First-principles data

orthorhombic intermetallic ZrGaInAl (space group Pmmm) was studied in PBEsol, where its bulk modulus K equals 97 GPa.

Within PET-OMAD-S (machine-learned potential), cubic V3PtN (vanadium platinum nitride) (space group Pm-3m) is found to have a bulk modulus K of 248 GPa.

tetragonal intermetallic WIr4Al3 (space group P4/mmm) was studied in PBEsol, where its bulk modulus K equals 266 GPa.

Within MACE-MPA-0 (machine-learned potential), hexagonal V4AuC2S (space group P-6m2) is found to have a bulk modulus K of 181 GPa.

Within PET-OMat-S (machine-learned potential), AgPS (space group Pnma) is found to have a bulk modulus K of 52 GPa.

hexagonal intermetallic BaIn2 (space group P6/mmm) was studied in r²SCAN, where its bulk modulus K equals 32 GPa.

Within PBEsol, tetragonal intermetallic CaMgLaAg (space group P4mm) is found to have a bulk modulus K of 38 GPa.

cubic LiCu2Si (lithium copper silicide) (space group Fm-3m) (P = 15 GPa) was studied in PBEsol, where its bulk modulus K equals 184 GPa.

Within PET-MAD-S 1.6 (machine-learned potential), trigonal intermetallic MgCuInSn (space group P3m1) is found to have a bulk modulus K of 56 GPa.

Within PBEsol, Cu2CdGeSSe3 (space group Cm) is found to have a bulk modulus K of 69 GPa.

Within HSE06, cubic SiGe2P4 (space group Fd-3m) is found to have a bulk modulus K of 101 GPa.

Ti3RuZn4 (space group P4/mmm) was studied in PBEsol, where its bulk modulus K equals 128 GPa.